Calculations on a randomly mixed alloy of YTa0.35Nb0.65O4 (C2/c) with DFT (r2SCAN) yield an average Nb–O bond length of 1.89 angstrom and an average Ta–O bond length of 1.90 angstrom.
With r²SCAN+rVV10 with HSE06 band edges, we obtain for a Tm substitutional on Te (TmTe) in magnesium telluromolybdate (P2_12_12) (remark: 4f levels left out) a transition level ε(0/-1) measured from the VBM of 1.64 eV and a transition level ε(0/-1) measured down from the CBM of 2.55 eV.